Simulation summary

Task: estimate the transition-state theory on HSE06-D3(BJ)//r2SCAN+rVV10 (no better than guessing on published processes) result for the initial uptake of SiH2Cl2 with no inhibitor on bare Si0.5Ge0.5(100), with buckled dimers (p(2×2)) versus amorphous Al2O3 with 7.2 OH per nm² (precursor partial pressure 10 Pa) (remark: r2SCAN+rVV10 missed its lab check on sticking probabilities; first steps on ideal surfaces, not a film's selectivity; one patch of a glass that a learned potential made; the slab has a lower form; this approach missed its lab check on selectivity; uptake on Al2O3 may be too high; uptake on bare SiGe may be too low).
Answer: log10 of the uptake rate on bare SiGe over that on Al2O3 (400 °C) -1.9